With DFT-r2SCAN, we obtain for a Cr atom occupying an Y lattice site in YAl₃N₄ (space group Cm, #8) (chemically ordered alloy) a nearest-neighbour Cr–N distance, charge state +3 of 1.73 angstrom, a Cr dopant offset from the lattice site at q = +3 of 0.04 angstrom, a nearest-neighbour Cr–N distance, charge state +2 of 1.78 angstrom, a Cr dopant offset from the lattice site at q = +2 of 0.03 angstrom, a nearest-neighbour Cr–N distance, charge state 0 of 1.92 angstrom and a Cr dopant offset from the lattice site at q = 0 of 0.03 angstrom.